Within RPBE ΔSCF on r2SCAN+rVV10 geometries, a surface Ta atom (bonded to 5 N, and to Cl of the adsorbate; 0.5 Å below the adsorbate-free surface's top heavy atom; one of 3 alike) beside reacted GaCl3 (split into Cl2Ga (on Ta) and Cl (on Ta)) on TaN(100) (cubic, clean, distorted) (adsorption density 0.65 nm⁻²) (remark: its lab check passed, but had no case like this; the thin slab distorts; the surface is metastable, as it has a lower form; the slab is probably too thin, so it may be 0.4 eV off; other products may be lower) is found to have a ΔBE(Ta 4f7/2) vs. the substrate peak of -0.03 eV.